DFT results

MgHf3N4 in Pm-3m by HSE => ν (Hill average) 0.212, isotropic aggregate VP 6.711 km s⁻¹, aggregate shear-wave velocity VS 4.058 km s⁻¹, θD^el 595.8 K
RhIn2 in I4/mcm by r²SCAN (remark: doubtful) => ν (Hill average) 0.111
Ta6WSi in Pm-3 by HSE => ν (Hill average) 0.306, isotropic aggregate VP 4.705 km s⁻¹, aggregate shear-wave velocity VS 2.486 km s⁻¹, θD^el 320.4 K
Cu9NTe3 in Pm-3m by GGA-PBEsol => ν (Hill average) 0.435, isotropic aggregate VP 3.855 km s⁻¹, aggregate shear-wave velocity VS 1.307 km s⁻¹, θD^el 178.1 K
B1 InN, using the HfN cell parameters by rev-vdW-DF2 => ν (Hill average) 0.292, isotropic aggregate VP 7.248 km s⁻¹, aggregate shear-wave velocity VS 3.930 km s⁻¹, θD^el 579.8 K [measured: unstrained InN (wurtzite, P63mc): Debye temperature 660 K (calorimetric, calorimetry)]
Sn3P4 in P-43m by r²SCAN => ν (Hill average) 0.228, isotropic aggregate VP 4.490 km s⁻¹, aggregate shear-wave velocity VS 2.665 km s⁻¹, θD^el 299.5 K
TiNb4Mo in F-43m, on the lattice of TiV4Mo by GGA-PBEsol => ν (Hill average) 0.410, isotropic aggregate VP 6.951 km s⁻¹, aggregate shear-wave velocity VS 2.720 km s⁻¹, θD^el 380.6 K
KYbBr3 in Pm-3m by GGA-PBEsol => ν (Hill average) 0.288, isotropic aggregate VP 3.087 km s⁻¹, aggregate shear-wave velocity VS 1.685 km s⁻¹, θD^el 172.4 K